First-principles data

r²SCAN+rVV10 gives a substrate-free ZrO2 film with a thickness of 6 cation layers, cut parallel to the (101) plane of the polar Pca21 crystal (polar axis c, 1×2 cell, with 1 × (O²⁻ added on the positive face and O²⁻ taken off on the negative face) per 74 Å² cell) (remark: not checked against measurements; the k-mesh can miss a band edge) an ionization energy (IE) of the surface toward which the polarization points of 6.45 eV, an ionisation energy I of the surface with negative bound charge of 6.16 eV, an electron affinity of the positive polar surface of 2.71 eV, an electron affinity E_vac − EC on the side with negative bound polarization charge of 2.42 eV and a calculated bandgap energy (counting any surface states) of 3.7 eV.
r²SCAN+rVV10 gives a substrate-free HfO2 film with a thickness of 8 cation layers, cut parallel to the (110) plane of the polar Pca21 crystal (polar axis c, at -3% biaxial strain, bare) (remark: the same calculation in HSE06 missed its lab check; it may have no barrier to the lower form; only metastable; the k-mesh can miss a band edge) an E_vac − E_VBM(bulk) averaged over both surfaces of 6.25 eV.
one-shot HSE06 on r²SCAN+rVV10 orbitals and geometries predicts that a free-standing (100) film of 6 cation layers cut from polar orthorhombic (Pca21) Hf0.5Zr0.5O2 (polar axis c, Hf and Zr in alternate planes, with 1 × (O replaced by 2 F) on each face per 26 Å² cell) (remark: not checked against measurements; the k-mesh can miss a band edge) has an ionization energy (IE) of the surface toward which the polarization points of 8.90 eV, an ionisation energy I of the surface with negative bound charge of 9.09 eV, an electron affinity of the positive polar surface of 3.10 eV, an electron affinity E_vac − EC on the side with negative bound polarization charge of 3.29 eV and a calculated bandgap energy (counting any surface states) of 5.8 eV.